Crystal  Space group  System  Theory  Result
gaseous (SiF3)2O⁺  -  doublet, cation of: hexafluorodisiloxane  ωB97X-D3(BJ)  lowest net atomic charge on F from Hirshfeld population analysis -0.11 e; maximum Hirshfeld atomic charge q_max(F) -0.10 e; Hirshfeld charge on each Si atom 0.81 e; Hirshfeld charge on O 0.03 e; lowest Hirshfeld atomic spin density among the F atoms 0.00; maximum Hirshfeld atomic spin population for F 0.03
α-quartz silicon dioxide  P3_221  point defect Nb_{Si}, charge 0, spin 1/2, about C2 symmetry, nucleus: O with 2 Si at 1.61 Å, 4.26 Å from the atom with the most spin, mean of 2 alike  PBEsol on HSE06 geometries  ¹⁷O A_iso -1.30 MHz; axial component of the ¹⁷O hyperfine tensor, (A∥ − A_iso)/2 -0.15 MHz; e²qQ/h for ¹⁷O -4.77 MHz; net unpaired spin inside the atomic Voronoi polyhedron 0.001 electrons